First-principles data

We ran DFT-r2SCAN on As1 Ga1 La1 Rh2 (P4/nmm) and found that its dip position in the reflection spectrum is 580 nm and its reflectivity at the dip wavelength is 42 %.

We ran r2SCAN+rVV10 on FrKPo4 (P4/mmm) and found that its ε_2^inter(3 eV) is 0.18 and its ε_2^inter(5 eV) is 3.4.

We ran DFT-r2SCAN on Ba5Sr4In4 (Cm) and found that its cell volume per atom is 44.1 Å³/atom.

We ran DFT-r2SCAN on In1 La2 Mg2 (C2/m) and found that its cell volume per atom is 28.7 Å³/atom.

We ran r2SCAN+rVV10 on N2 Sr6 Te3 (I4/mmm) and found that its mean Bader basin volume V_Bader of Sr is 20.5 Å^3, its mean Bader basin volume V_Bader of N is 23.6 Å^3 and its mean Bader basin volume V_Bader of Te is 55.2 Å^3.

We ran r2SCAN shifted to the HSE06 gap with spin–orbit coupling on Cs6PbCl8 (R-3) and found that its photon energy hν at the 1 per micron onset of direct absorption is 4.59 eV, its calculated absorption threshold measured from the band-gap energy is 0.03 eV, its photon energy hν at the 10 per micron onset of direct absorption is 4.59 eV, its linear absorption coefficient (direct transitions, 589 nm) is 0.00 per μm and its ideal solar cell efficiency η (thickness L = 0.5 μm, direct absorption) is 0.0 %.

When Cu3 Pd4 Zr2 (C2/m) is calculated with DFT-r2SCAN, the free-carrier plasma energy without interband screening is 3.57 eV, the minimum unscreened plasma energy over polarizations is 3.01 eV, the lowest volume plasmon energy E_p is 11.40 eV, the absorptance averaged over the solar spectrum in the opaque limit is 46 %, the visible light transmittance of a 10 nm film is 21 % and the spectral extent of optical hyperbolicity is 0.00 eV.

When Cl6 Cs1 La1 Tl2 (R3) is calculated with r2SCAN+rVV10, the effective mass of electrons in the (001) plane is 31 m₀ and the effective mass of electrons along the crystallographic c axis is 31 m₀.

When Cs2SnAs2O6 (P-3m1) is calculated with DFT-r2SCAN, the mean Bader basin volume V_Bader of Cs is 33.3 Å^3, the mean Bader basin volume V_Bader of Sn is 10.3 Å^3, the mean Bader basin volume V_Bader of As is 13.6 Å^3 and the mean Bader basin volume V_Bader of O is 15.3 Å^3.

When Ag4 Au7 Pd1 (P-1) is calculated with DFT-r2SCAN, the elastic tensor component C44 is 28.1 GPa, the elastic tensor component C55 is 27.6 GPa, the elastic tensor component C66 is 35.2 GPa, the elastic tensor component C14 is 1.1 GPa, the elastic tensor component C15 is -12.3 GPa and the elastic tensor component C16 is -0.6 GPa.

We ran DFT-r2SCAN on Y3Mg3Zn2Ga (P-62m) and found that its mean Bader basin volume V_Bader of Y is 18.9 Å^3, its mean Bader basin volume V_Bader of Mg is 8.9 Å^3, its mean Bader basin volume V_Bader of Zn is 38.2 Å^3 and its mean Bader basin volume V_Bader of Ga is 44.6 Å^3.

We ran r2SCAN+rVV10 on C3H3InO6 (P63) and found that its m* of holes parallel to the (001) plane is 24 m₀ and its c-axis hole mass m_h,c is 5.4 m₀.

When Cu2HgSiSeS3 (Cm) is calculated with r2SCAN shifted to the HSE06 gap, the calculated absorption threshold measured from the band-gap energy is 0.05 eV, the photon energy hν at the 10 per micron onset of direct absorption is 2.46 eV, the linear absorption coefficient (direct transitions, 589 nm) is 6.9 per μm and the ideal solar cell efficiency η (thickness L = 0.5 μm, direct absorption) is 31.3 %.

When BaNdCo2O5 (P4/mmm) is calculated with r2SCAN+U, the ε_2^inter(3 eV) is 1.5 and the ε_2^inter(5 eV) is 1.5.

When Sc2AgAu2 (P4/mbm) is calculated with DFT-r2SCAN, the CIE 1976 lightness is 76, the CIELAB a* is 2, the color parameter b* is 2 and the chroma C* is 3.

When NaBa3NbO6 (R-3c) is calculated with DFT-r2SCAN, the elastic shear modulus is 43.2 GPa, the elastic modulus is 112 GPa, the Poisson ratio (ν) is 0.30, the density is 5.68 g/cm^3, the B is 92.1 GPa and the universal anisotropy index A^U is 0.16.